Within PBEsol, the V_{Y}-La_{Y} associate in cubic yttrium sesquioxide (Ia-3, No. 206) (at the lowest point of the migration energy curve) (remark: a rival form or path lies close; not checked against measurements) is found to have a trace of the relaxation volume tensor for q = -3, E_F at the VBM of 21.0 Å^3 and a relaxation volume ΔV_rel of the -3 charge state, Fermi energy at the conduction band edge of 8.7 Å^3.

Within rev-vdW-DF2, H2* → 2 H* on Cl-precovered Ru(0001) (6.9 Cl/nm²) (supercell area of 1.02 nm²) is found to have a H···H distance in the TS, breaking bond of 1.18 Å, a transition-state imaginary-mode wavenumber with immobile slab atoms, sign dropped of 770 cm^-1, a q_Bader(ads) at the TS of -0.12 e and a ZPE correction to E_a,fwd of 0.00 eV.

the reaction CoH(PF3)4* → Co(PF3)4* + H* on Si-terminated CoSi2(111) precovered with 8.1 H per nm² (supercell area of 1.49 nm²) was studied in r2SCAN+rVV10//rev-vdW-DF2 (remark: the same calculation in rev-vdW-DF2 missed its lab check on clean surfaces' barriers; the layer has a lower arrangement that the search missed), where its forward barrier E_a,fwd, referenced to the adsorbed reactant equals 0.50 eV, its E_TS − E(gas-phase reactant) equals -0.24 eV and its transition-state energy relative to that on the clean surface, both referenced to the gas phase equals -0.59 eV.

Within ωB97M-V//r2SCAN+rVV10, the reaction C2H2(g) → C2H2* (addition to dangling bonds; one C atom bonds to the bare site) at a bare Si atom on 3C-SiC(001)-2x1, H-covered except at the site (with an H-terminated Si neighbour, 1.52 nm² supercell) (remark: r2SCAN+rVV10 missed its lab check on barriers) is found to have an activation energy from the adsorbed state of 0.20 eV, a TS energy vs. separated reactants of -0.01 eV, an activation energy for the back reaction of 1.04 eV and an energetic span of the reaction path (largest rise from any state to a later one) of 0.20 eV.

Within harmonic transition-state theory on RPBE//rev-vdW-DF2, the elementary step SiH3CH3* ⟶ CH3* + SiH3* on NiSi2(111) (Si termination) precovered with 5.2 CH2CHCH2/nm² (supercell area of 1.15 nm²) (remark: the surface itself rearranges; the layer has a lower arrangement that the search missed; the barrier may be too high, as the path starts above the reactants' lowest state; the layer rearranges into a higher form than its reference, and a lower one may exist; the search may have missed a lower arrangement of the layer; the reactant is unbound in this method, so this means little) is found to have a log10 of the forward rate coefficient in s⁻¹ at 200 °C of -33.2, a log10 of the forward rate coefficient in s⁻¹ at 300 °C of -25.6 and a log10 of the forward rate coefficient in s⁻¹ at 400 °C of -20.2.

Within rev-vdW-DF2, solid Ti(C13H21)(C7H7) (C13H21 has SMILES CC(C)(C)c1cc[c-](C(C)(C)C)c1, C7H7 has SMILES C1=CC=C[CH-]C=C1) (molecular crystal, space group P21/c, Z = 4 in the primitive cell, hypothetical structure based on the Zr analogue) is found to have an average Ti–C bond length of 2.268 Å, a shortest C···H contact between neighbouring molecules of 2.52 Å, a shortest intermolecular H···H distance of 2.10 Å and a shortest intermolecular C···C distance of 3.43 Å.

A (10-11) slab of rhombohedral lithium metatantalate (R3c, No. 161) (LiNbO3 prototype, 16.9 Å slab, stepped termination, a = 5.47 Å, b = 9.09 Å, γ = 86°, on one of the two slab faces, outermost O) was studied in r2SCAN (remark: may depend on the slab's thickness; the slab may have begun to change phase, so it may depend on the thickness), where its QTAIM charge (lower of the 2 different values it takes) equals -1.24 e, its Bader atomic charge (maximum of 2 unique values) equals -1.18 e, its shortest O-Ta interatomic distance, lower of 2 distinct values equals 1.789 Å and its nearest-neighbor O–Ta distance (larger of 2 distinct values) equals 1.817 Å.

A Ga atom (bonded to 4 O; 3.07 Å from the defect) (the higher in shift of 2 such) at an O vacancy (charge +2; the missing O was bonded to 2 Ga and 1 Zn; nearest metals Ga at 1.8 Å, Zn at 2.3 Å, Ga at 2.4 Å, Ga at 3.1 Å and Ga at 3.1 Å) in amorphous Ga-Zn oxide (Ga:Zn = 2:1) was studied in r2SCAN (remark: not checked against measurements; a learned potential made the glass; without the cell's charged background, about 0.2 eV higher per unit of positive charge; with the core hole its sign may differ), where its Ga 1s XPS binding energy shift (initial-state approximation) referenced to the mean of all Ga sites in the defect-free film equals 0.29 eV and its Ga 1s BE shift (initial state only, same atom, defective minus pristine) equals 0.22 eV.

Within r2SCAN, polar orthorhombic (Pca21) Hf0.5Zr0.5O2 with Sr on 3.12% of the cation sites and compensating vacancies on 1.56% of the O sites ((001) film at +1% biaxial strain, one quasi-random Zr16Hf15SrO63 cell, lowest unconstrained path found for polarization reversal in 32 formula units) (remark: not checked against measurements) is found to have a switching barrier E_b of 23.0 meV per formula unit.

The etch step SF4(g) → F (on 3 La) + SF3 (on 2 La and 1 O), with the surface's La-O formed (SF4 breaking its S-F bond) on bare hexagonal La2O3(0001) (cell area 1.20 nm²) was studied in r2SCAN+rVV10, where its zero-point energy difference, product minus isolated reactants equals 0.03 eV.

A loss peak (mostly the symmetric Si-H stretch of SiH2 bonded to two Ge) in the infrared difference spectrum (after less before, reacting groups only, field normal to the surface, 20 cm-1 line width) of the step SiH2* → Si* + H2(g) (bridging the two atoms of one dimer (Ge and Ge)) on otherwise H-terminated Si(001)(2×1) capped by a single Ge layer (2.4 nm² surface cell) was studied in r2SCAN+rVV10 (remark: not checked against measurements; the product may have lower forms), where its per-cell reduction in infrared intensity I_IR, from peak height as a single-line equivalent equals 39 km/mol.

Within harmonic transition-state theory on RPBE//rev-vdW-DF2, the reaction RhCp(CO)2* → Rh(CO)2* + (Cp)* on Rh(211) precovered with 7.3 CO per nm² (supercell area of 1.78 nm²) (remark: the barrier may be too high, as the path starts above the reactants' lowest state; may be too fast, as any rise to the separated fragments isn't counted) is found to have a log10 of the forward rate coefficient in s⁻¹ at 200 °C of 0.8, a log10 of the forward rate coefficient in s⁻¹ at 300 °C of 2.8, a log10 of the forward rate coefficient in s⁻¹ at 400 °C of 4.2 and a log10 of the unblocked reaction probability per gas-surface encounter at 300 °C (no blocking by the layer) of -15.3.

An O atom (bonded to 2 Ga; 3.18 Å from the defect) at an O vacancy (charge 0; the missing O was bonded to 1 In and 2 Ga; nearest metals Ga at 1.3 Å, Ga at 1.8 Å, In at 2.4 Å, Ga at 3.3 Å and Ga at 3.6 Å) in In-Ga-O in the amorphous phase (In:Ga at. ratio 1:5) was studied in r2SCAN (remark: not checked against measurements; a learned potential made the glass; with the core hole its sign may differ), where its O 1s XPS binding energy shift (initial-state approximation) referenced to the mean of all O sites in the defect-free film equals -1.36 eV and its O 1s BE shift (initial state only, same atom, defective minus pristine) equals -0.06 eV.

Within binary-encounter-Bethe (BEB) theory on G0W0 levels//ωB97X-D3(BJ), gaseous GeCpMe3 (name: (cyclopentadienyl)trimethylgermane) (remark: not checked against measurements) is found to have an electron-impact ionization rate constant (Maxwellian EEDF, T_e = 2 eV) of 9.1e-16 m³/s, an electron-impact ionization rate constant (Maxwellian EEDF, T_e = 3 eV) of 6.5e-15 m³/s, an electron-impact ionization rate constant (Maxwellian EEDF, T_e = 5 eV) of 3.9e-14 m³/s and an electron-impact ionization rate constant (Maxwellian EEDF, T_e = 10 eV) of 1.9e-13 m³/s.

Within RPBE//r2SCAN+rVV10, the etch step PF3(g) → F (on 2 Mg) + PF2 (on 2 Mg and 1 O), with the surface's Mg-O parted (PF3 breaking its P-F bond) on unpassivated MgO(100) surface (cell area 1.41 nm²) (remark: not checked against measurements; the product is barely a minimum) is found to have an E_rxn (product minus isolated reactants) of 0.39 eV.

an isolated Mg adatom at the A-type step (square microfacet) of Au(111) was studied in RPBE (remark: the same calculation in r2SCAN+rVV10 missed its lab check on barriers; the adatom is metastable, as it's lower once it enters or rearranges the surface), where its terrace migration energy for hopping, upper terrace equals 0.084 eV, its hop barrier for an adatom attached at the step's foot, moving along the step equals 0.423 eV, its step-descent barrier by hopping, from the upper step edge equals 0.293 eV, its Ehrlich–Schwoebel barrier for hopping (step-descent saddle energy minus terrace saddle energy) equals 0.203 eV and its E_ES (exchange), descent saddle relative to terrace saddle equals -0.092 eV.

Within r2SCAN, an H atom (neighbours In at 1.97 Å (which has 5 O), In at 2.05 Å (5 O); nearest O at 2.55 and 2.66 Å) at an O vacancy holding one H (charge +1; as H on metal; the missing O was bonded to 3 In; nearest metals In at 2.0 Å, In at 2.1 Å, In at 2.3 Å, Zn at 2.8 Å and Ga at 3.3 Å) in amorphous InGaZnO_x (In/Ga/Zn molar ratio 3/1/1) (remark: such values missed their lab check, which had only other elements; a learned potential made the glass; includes a lasting rearrangement of the glass) is found to have a ²H quadrupole coupling constant C_Q of 0.048 MHz and an asymmetry parameter of the nuclear quadrupole interaction of 0.06.

Er_{Sc} in monoclinic ScAl7N8 (Cm, No. 8) (alloy with ordered site occupancies) was studied in DD-RSH-CAM (remark: 4f levels left out), where its (0/+1) CTL above the VBM equals 1.01 eV and its (0/+1) CTL below the CBM equals 4.99 eV.

Within RPBE ΔSCF on r2SCAN+rVV10 geometries, an F atom (bonded to Pt of the surface) of the adsorbed product of the step WF6 → WF5* + F* on bare Pt(111) (coverage 0.94 per nm²) (remark: not checked against measurements; the program warned about the relaxation's electronic state; the product may have lower forms) is found to have a BE(F 1s) + Φ(adsorbate-free surface) − BE(F 1s, F bonded to W in WF6 gas) of -6.20 eV.

The Ge_{Si}-B_{Si} associate in quartz (silicon(IV) oxide) (P3221, No. 154) (net spin moment: 1 μB for charge -2, 0 μB for charge -3, metastable defect configuration for charge -2) was studied in r2SCAN (remark: it has rearranged away from the named sites; one charge is never the lowest (negative U); the pair isn't bound at some charges; an unsure charge correction; such barriers missed their lab check, and real ones can be far lower), where its classical e⁻ capture barrier (CCD curve crossing, q_initial = -2) equals 0.12 eV, its Marcus barrier for electron capture in charge state -2 equals 0.17 eV and its Marcus-theory energy barrier to hole capture, initial charge -3 equals 1.70 eV.

Within binary-encounter-Bethe (BEB) theory on G0W0 levels//ωB97X-D3(BJ), gaseous MoH6 (name: molybdenum hexahydride) (remark: not checked against measurements) is found to have a total electron ionization cross section at 12 eV of 0.315 Å², a total electron ionization cross section at 15 eV of 1.89 Å², a total electron ionization cross section at 20 eV of 4.31 Å², a total electron ionization cross section at 30 eV of 7.03 Å², a total electron ionization cross section at 50 eV of 8.70 Å² and a total electron ionization cross section at 70 eV of 8.88 Å².

an As vacancy near the interface of pseudomorphic In0.5Al0.5As on In0.5Ga0.5As(001) (5.1 Å into the In0.5Al0.5As from interface 1, at a site bonded to 2 Al + 2 In) was studied in r2SCAN (remark: one site in one model; shallow levels aren't counted), where its stable charge state for E_F from E_V to E_C in In0.5Ga0.5As equals 1 e.

Within PBEsol ΔSCF on HSE06 geometries, a Si atom (bonded to 4 O at 1.59 to 1.77 Å; 3.9 Å from the defect's centre; 3.0 Å into the amorphous SiO2 from the interface) at an O vacancy (charge +2; 4.6 Å into the amorphous SiO2 from the interface) in a stack of SiO2/4H-SiC(1-100) interface (remark: atoms' shifts narrowly missed their lab check; one small model of the interface; atoms move off their sites; the frozen core made Si's shifts 12% too large in test molecules; not converged with the cell's size) is found to have a Si 2p chemical shift relative to the same atom in the absence of the defect of 0.97 eV and a Si 2p core-level shift in the initial-state approximation, with respect to the same atom in the absence of the defect of 1.17 eV.

Within PBE0-D3(BJ)/SMD//B3LYP-D4, HF-induced Si–H bond breaking in the silicon model cluster Si(SiH3)3–H in water (2 extra explicit H2O, [etchant] = 1 M, associative pathway) (remark: this method missed its lab check) is found to have a ΔG‡ at 25 °C (maximum rise in G from the reactants or any prior minimum) of 125.5 kJ/mol and a log₁₀(k_TST/s⁻¹) per bond (25 °C, [etchant] = 1 M) of -9.2.

a short-circuited SrRuO3/PbTiO3/SrRuO3 (001) capacitor with a tetragonal P4mm film and SrO-terminated electrodes (17-cation-plane film, TiO2 termination, cubic perovskite SrRuO3 electrodes coherently strained to the film, sharp single-domain model, top terminal cation plane fully Nb-substituted, polarization down, planes numbered from the top (the interface P points away from)) was studied in r2SCAN+rVV10 (remark: not checked against measurements), where its cation ⟨q_Bader⟩ in cation layer 7 equals 2.29 e, its cation ⟨q_Bader⟩ in cation layer 8 equals 1.43 e, its cation ⟨q_Bader⟩ in cation layer 9 equals 2.29 e, its cation ⟨q_Bader⟩ in cation layer 10 equals 1.43 e, its cation ⟨q_Bader⟩ in cation layer 11 equals 2.29 e and its cation ⟨q_Bader⟩ in cation layer 12 equals 1.43 e.

Within PBEsol on r2SCAN geometries, Ta-site Hf in amorphous Ta4N (mean value over the sites sampled) (remark: not checked against measurements; a learned potential made the glass; some hops don't start from their lowest state; sites were chosen for an easy hop of the host's atom) is found to have a vacancy binding energy, E_b, with a neighbouring Ta vacancy (positive if attractive) of 0.31 eV, an E_m (hop into adjacent Ta vacancy) of 0.36 eV and a vacancy-hop activation energy relative to Ta self-diffusion (migration barrier difference minus binding energy) of -0.72 eV.

Within DD-r2SCAN, the N_{O}-C_{N} associate in orthorhombic disilicon dinitride oxide (Cmc21, No. 36) (lowest-energy configuration for each charge state) (remark: not checked against measurements) is found to have a trace of the relaxation volume tensor for q = -1, E_F at the VBM of 8.9 Å^3 and a relaxation volume ΔV_rel of the -1 charge state, Fermi energy at the conduction band edge of -1.2 Å^3.

Within r2SCAN, an extra Pt atom in amorphous HfO2 (charge 0, mean over cells' lowest sites) (remark: not checked against measurements; a learned potential made the glass; the glass settled further in some cells) is found to have a formation energy in the Pt-rich limit (bulk Pt reference) of 2.09 eV and an incorporation energy relative to an isolated Pt atom of -3.58 eV.

Within r2SCAN, Hf_{i} in cubic tungsten mononitride (Pm-3m, No. 221) is found to have a QTAIM atomic charge q(Hf) of 2.10 e, a magnetic moment on the Hf atom of 0 μB, a relaxation volume of 11.9 Å^3 and a closest Hf-N contact of 2.14 Å.

Within TASK on r2SCAN geometries, N-site-doped GaN (P63mc, [F]/([F]+[N]) = 2.78%, N_F = 1.2×10²¹ cm⁻³) (neutral dopants repeated periodically, r2SCAN lattice constants of the undoped host, site symmetry m (C_s), SOC neglected) (remark: not checked against measurements; another form is close in energy, and other methods may prefer it; one dopant per cell can't show mixed charge states) is found to have a number of free carriers per dopant atom in the host bands of 0.00.

F_{P} in zinc-blende boron monophosphide (1×10²⁰ defects per cm³ in the -1 charge state, 1 unpaired spin each, F displaced from the lattice site, without phonon-carrier scattering) was studied in PBEsol (partly with r2SCAN force constants) + T-matrix and Boltzmann transport (remark: the same calculation in r2SCAN missed its lab check on dopants that give free carriers; leaves out scattering by the defect's spin or reorientation; from a small supercell, whose images affect the defect strongly), where its average phonon-defect scattering rate at 1.5 THz due to force-constant changes only equals 0.34 ns⁻¹, its average phonon-defect scattering rate at 2 THz due to force-constant changes only equals 1.3 ns⁻¹, its average phonon-defect scattering rate at 3 THz due to force-constant changes only equals 26 ns⁻¹, its average phonon-defect scattering rate at 4 THz due to force-constant changes only equals 80 ns⁻¹, its average phonon-defect scattering rate at 6 THz due to force-constant changes only equals 150 ns⁻¹ and its average phonon-defect scattering rate at 8 THz due to force-constant changes only equals 130 ns⁻¹.

Within r2SCAN + transition-state theory with a kT/h prefactor, oxygen vacancy (V_O) close to the interface between amorphous Hf0.5Zr0.5O2 and amorphous SiO2 (5.6 Å into the amorphous Hf0.5Zr0.5O2 from interface 1, total charge +1, reaction: H in the O vacancy → the vacancy + H on a nearby anion) (remark: one path at one site in one model; an end point may not be fully relaxed; may include a change elsewhere in the stack; a lower spin state wasn't relaxed; not checked against measurements) is found to have a base-10 logarithm of the zero-point-corrected forward rate in s⁻¹ at 125 °C of -18.2, a base-10 logarithm of the zero-point-corrected forward rate in s⁻¹ at 400 °C of -5.3, a zero-point-corrected log10 of the reverse reaction rate in s⁻¹ at 125 °C of 9.6 and a zero-point-corrected log10 of the reverse reaction rate in s⁻¹ at 400 °C of 11.2.